Task: estimate the MACE-MPA-0 (machine-learned potential) result for a neutral Ti self-interstitial in hafnium titanium oxide Hf₃TiO₈ (Fmm2, No. 42) (24-atom host supercell, chemical potentials taken from the elemental phases).
Answer: formation energy 1.9 eV

Task: estimate the PET-OMat-S+D3(BJ) (machine-learned potential) result for a neutral missing N atom (next to 3 Ge) in Ge₅SiN₈ (I4̄, No. 82) (28-atom host supercell, chemical potentials taken from the elemental phases).
Answer: formation energy 2.4 eV

Task: estimate the optB86b-vdW result for the neutral Cu interstitial in alpha-CaF₂ (24-atom supercell, Ca-rich conditions) (remark: doubtful: it includes the strain energy of another functional's geometry).
Answer: formation energy 5.4 eV

Task: estimate the MACE-MPA-0 (machine-learned potential) result for a neutral Ti self-interstitial in alpha-Ti (36-atom host supercell, chemical potentials taken from the elemental phases).
Answer: formation energy 2.8 eV

Q: What does BLYP give for the neutral F interstitial in hexagonal LiIO₃ (30-atom host supercell, chemical potentials taken from the elemental phases) (remark: doubtful: it includes the strain energy of another functional's geometry)?
A: The formation energy is 0.4 eV.

Q: What does MACE-MPA-0 (machine-learned potential) give for a neutral missing Ru atom (site 8 of 8) in intermetallic Ru₁₁Rh (Amm2, No. 38) (36-atom supercell, Ru-rich conditions)?
A: The formation energy is 2.9 eV.

Q: What does MACE-MPA-0 (machine-learned potential) give for a neutral missing Ge atom in Co₄GeSi₃ (R3, No. 146) (32-atom host supercell, chemical potentials taken from the elemental phases)?
A: The formation energy is 1.2 eV.

Task: estimate the vdW-DF result for a neutral missing W atom (next to 2 Ge and 8 Si) in W₃Ge₂Si₄ (Fmm2, No. 42) (27-atom host supercell, chemical potentials taken from the elemental phases) (remark: doubtful: it includes the strain energy of another functional's geometry).
Answer: formation energy 2.2 eV

Task: estimate the DFT-PBE result for a neutral missing Pd atom in strontium palladium oxide Sr₂PdO₃ (Immm, No. 71) (referenced to the elemental phases, 30 atoms per supercell, biaxial ε∥ = +3.6% in (001)).
Answer: formation energy 1.7 eV

Task: estimate the DFT-PBE result for a neutral missing N atom (site 1 of 3) in hafnium zirconium titanium nitride HfZrTiN₃ (Imm2, No. 44) (30-atom host supercell, chemical potentials taken from the elemental phases).
Answer: formation energy 3.0 eV

Task: estimate the PET-MAD-S 1.6 (machine-learned potential) result for a neutral missing Zr atom in Hf₂ZrCN₂ (Imm2, No. 44) (30-atom host supercell, chemical potentials taken from the elemental phases).
Answer: formation energy 3.8 eV

Q: What does MS2 give for a neutral missing Ti atom (next to 6 N) in Ti₅CN₄ (C2/m, No. 12) (30-atom host supercell, chemical potentials taken from the elemental phases) (remark: doubtful: it includes the strain energy of another functional's geometry)?
A: The formation energy is 3.5 eV.

Q: What does DFT-PBE give for a neutral missing Hf atom in hafnium titanium oxide HfTiO₄ (C2/m, No. 12) (36-atom host supercell, chemical potentials taken from the elemental phases) (remark: doubtful)?
A: The formation energy is 13.7 eV.

Q: What does rSCAN give for a neutral Mo vacancy in Nb2MoSi6 (C222) (36-atom cell, from the pure elements) (remark: doubtful: it includes the strain energy of another functional's geometry)?
A: The formation energy is 3.7 eV.

Task: estimate the SevenNet-0 (machine-learned potential) result for a neutral missing Rh atom in intermetallic RhCuAl₄ (I422, No. 97) (24-atom host supercell, chemical potentials taken from the elemental phases).
Answer: formation energy 2.8 eV

Task: estimate the DFT-PBE result for a neutral Co-on-Ni antisite in intermetallic Ru₂CoNiAl₄ (R3̄m, No. 166) (32-atom host supercell, chemical potentials taken from the elemental phases) (remark: doubtful: it includes the strain energy of another functional's geometry).
Answer: formation energy 0.4 eV